Within r²SCAN, monoclinic Zn$_{13}$Al$_{2}$Cd$_{9}$O$_{24}$ (Cm) (close dopant pair) (remark: doubtful: the reference from which the result counts may be unsound) is found to have a pair interaction energy E$_{int}$ (negative values indicate attraction) of 0.852 eV.